Simulation summary

Within PET-MAD-S 1.6 (machine-learned potential), HfGeSi<sub>4</sub>N<sub>8</sub> (I-4, #82) (remark: doubtful: the cell and its end members may not have kept one structure) is found to have an excess enthalpy over a mechanical mixture of I-42d GeSi<sub>2</sub>N<sub>4</sub> and I-42d HfSi<sub>2</sub>N<sub>4</sub> of 59.29 meV/atom. A neutral Ti-on-Hf antisite in HfTiC2 (P4/mmm) (32-atom cell, from the pure elements) was studied in MACE-MPA-0 (machine-learned potential), where its E<sub>form</sub> equals 0.31 eV.